α-cristobalite SiO2(101) with 4.9 Q³ silanols/nm², surface O atom (bonded to Si, and to Hf of the adsorbate; 0.3 Å below the adsorbate-free surface's top heavy atom) beside reacted Hf(OiPr)4 (turned into C12H29HfO4 (with H from the slab, on O)), surface coverage 0.61 nm⁻²
functional: r2SCAN on r2SCAN+rVV10 geometries
remark: other products may be lower
Bader charge of O (ground state): -1.51 e
Bader charge of O (with the core hole, counting its charge): -0.85 e